First-principles data

Crystal, Symmetry, Case, Theory, Remark, Result
(01-12) facet of InF3, -, "ligand transfer F* + GeCl4 → Cl* + GeFCl3, which hands Cl to a top In atom (originally bonded to 6 F), in-plane supercell area: 1.17 nm2", HSE06-D3(BJ)//r²SCAN+rVV10, r2SCAN+rVV10 missed its lab check on barriers, activation barrier relative to the adsorbed state 0.18 eV; energy of the transition state relative to the isolated reactants -0.25 eV; energy barrier of the back reaction from the adsorbed products 0.35 eV; overall barrier including desorption (largest rise from any state to a later one) 0.33 eV
Rh self-diffusion along the Σ3 (112)[1-10] symmetric tilt grain boundary in fcc Rh, -, -, GGA-PBEsol, the same calculation in r2SCAN missed its lab check, V_Rh migration barrier along [1-10] 0.95 eV; V_Rh migration barrier along [11-1] 0.74 eV; migration energy of the Rh self-interstitial atom (SIA) in the [1-10] direction 0.48 eV; migration energy of the Rh self-interstitial atom (SIA) in the [11-1] direction 0.48 eV
CH3CH2CH2CH2(ads) → CH3CH2CH2CH(ads) + H(ads) on Al-terminated γ-TiAl(110), -, -, rev-vdW-DF2, this method missed its lab check, barrier height from the adsorbed reactant to the transition state 0.74 eV
gas-phase reaction SiCl3(CH2CH2CH3) + Si(NH2)(OSiH3)3 → SiCl2(NH2)(CH2CH2CH3) + SiCl(OSiH3)3, -, second reactant: a molecular model of an amino group on oxide; surface modeled: silicon oxynitride, r²SCAN-D4//ωB97X-D3(BJ), not checked against measurements, 298 K reaction enthalpy -3.0 kJ mol⁻¹
antipolar orthorhombic (Pbca) HfO2 with Ca on 3.12% of the cation sites and compensating vacancies on 1.56% of the O sites, -, "clamped to the polar phase's (111) plane at -3% biaxial strain, in its own lowest orientation, one quasi-random Hf31CaO63 cell", GGA-PBEsol, not checked against measurements, total energy difference with respect to the Pca2_1 ferroelectric film -25.1 meV per formula unit
a 5-atom In cluster on monolayer h-BN, -, "lowest form found, unreacted with the surface", r²SCAN+rVV10, this method missed its lab check, "island binding energy per atom with respect to well-separated adatoms (> 0 if bound) 1.23 eV; adatom detachment energy (one atom, final state an isolated adatom) 1.59 eV; cohesive energy per atom of the adsorbed cluster, including its bonding to the surface, vs. free atoms (positive = bound) 1.55 eV; energy to split into supported clusters of 3 and 2 atoms 2.15 eV"
Al-terminated RuAl(100) slab with adsorbed cyclo[C(CHCH3)CHCHCHCH], -, -, r²SCAN+rVV10//rev-vdW-DF2, the same calculation in rev-vdW-DF2 missed its lab check, "adsorption energy E_ads (negative = bound) -2.63 eV; E_f (vs. CH4(g), H2(g)) 6.71 eV"
initially clean m-ZrO2(-111) after O → 2 Cl exchange at 5.3 O sites per nm², -, in-plane supercell area: 1.33 nm2, r²SCAN+rVV10, "a rebuilt layer, which a real surface needn't reach", number of cleaved back bonds in the supercell 1
a-Al2O3 (7.2 OH/nm²), -, "reaction [C6H6N]* + Mo(cht)(CO)3 → [C6H6N]Mo(cht)(CO)2* + CO (Mo(cht)(CO)3 = tricarbonyl(cycloheptatriene)molybdenum) at a full inhibitor layer of aniline (bound by aniline + OH* → C6H6N* + H2O; 4.5 per nm²), less one molecule per cell,, 1.11 nm² periodic slab, gas held at 10 Pa", transition-state theory on ωB97M-V//r²SCAN+rVV10, "not checked against measurements; a spectator ligand has slipped on or left its metal; from a constrained structure, not a true saddle; one patch of a glass that a learned potential made; the slab has a lower form; with estimated vibrations", "base-10 logarithm of the per-site net rate in s⁻¹ at 150 °C, assuming no competing reactions -17.6; base-10 logarithm of the per-site net rate in s⁻¹ at 250 °C, assuming no competing reactions -14.7; base-10 logarithm of the per-site net rate in s⁻¹ at 350 °C, assuming no competing reactions -12.7"
bare W(110), -, "surface W atom (bonded to 10 W, and to C of the adsorbate; level with the adsorbate-free surface's top heavy atom; one of 2 alike) beside intact adsorbed PhSH, coverage 0.88 per nm²", r²SCAN ΔSCF on r²SCAN+rVV10 geometries, "its lab check passed, but had no case like this; at best metastable, as a reacted form is lower", W 4f7/2 core-level binding energy relative to EF (calibrated against one experimental peak) 31.20 eV; W 4f7/2 chemical shift referenced to the substrate's own W 4f7/2 line -0.20 eV; initial-state contribution to the W 4f7/2 core-level shift relative to the substrate peak -0.07 eV; W 4f7/2 core-level shift from the substrate line (final-state part only) -0.13 eV
(11-20)-oriented α-AlF3, -, "reaction Al* + 3 F* + 2 Sn(acac)2(g) → Al vacancy + AlF(acac)2(g) + 2 SnF(acac)(g) at a top Al atom (originally bonded to 5 F), in-plane supercell area: 1.39 nm2", rev-vdW-DF2//r²SCAN+rVV10, r2SCAN+rVV10 missed its lab check on which materials etch, overall energy of reaction per atom etched 2.13 eV
gas-phase reaction SiHMe(OEt)2 + HF → SiHMeF(OEt) + EtOH, -, -, transition-state theory on PBE0-D3(BJ), not checked against measurements; the barrier from the reactants' complex may be much higher, log10 of the pseudo-first-order rate coefficient (s⁻¹) at 200 °C under 100 Pa of the co-reactant -2.9; log10 of the pseudo-first-order rate coefficient (s⁻¹) at 300 °C under 100 Pa of the co-reactant -2.0; log10 of the pseudo-first-order rate coefficient (s⁻¹) at 400 °C under 100 Pa of the co-reactant -1.4
"Si(111), each top Si atom capped by one H, after adsorption of 2.6 HF nm⁻²", -, in-plane supercell area: 1.15 nm2, rev-vdW-DF2//r²SCAN+rVV10, "a rebuilt layer, which a real surface needn't reach; r2SCAN+rVV10 missed its lab check on level shifts", "change in vacuum level on surface modification, aligned to the potential in the slab interior 0.50 eV"
bare Ru(0001) surface, -, "surface Ru atom (bonded to 9 Ru, and to C of the adsorbate; level with the adsorbate-free surface's top heavy atom) beside intact adsorbed (benzene)(1,3-cyclohexadiene)ruthenium, θ = 0.99 nm⁻²", RPBE ΔSCF on r²SCAN+rVV10 geometries, "its lab check passed, but had no case like this; partly dissociated, with a bond stretched by over 18%; at best metastable, as a reacted form is lower", Ru 3d5/2 core-level binding energy relative to EF (calibrated against one experimental peak) 279.70 eV; Ru 3d5/2 chemical shift referenced to the substrate's own Ru 3d5/2 line -0.30 eV
GaInO4Zn, "P2/m, No. 10", "lithium replacing zinc neighboring silicon replacing gallium, Ga and Zn ordered in rows, charge +1, spin 1/2, about C1 symmetry, nucleus: O with 1 Ga at 1.92 Å, 1 Li at 2.02 Å and 1 Zn at 2.03 Å, with the most spin", HSE, -, smallest-magnitude principal value of the ¹⁷O hyperfine tensor 76.1 MHz; ¹⁷O principal hyperfine coupling constant (middle by magnitude) 77.7 MHz; ¹⁷O principal hyperfine coupling constant (largest in magnitude) -306 MHz; core-polarization contribution to the ¹⁷O isotropic hyperfine coupling constant 109 MHz
baddeleyite-type HfO2, -, "fluorine replacing oxygen, threefold-coordinated O site, +1 charge state", HSE, -, d(F–O) to the closest O atom 2.47 Å; bond-stretching force constant k between F and its nearest O neighbor 4.0 eV/Å²; F–O distance to the 2nd nearest O atom 2.52 Å; F–O stretching force constant for the 2nd nearest O atom 3.7 eV/Å²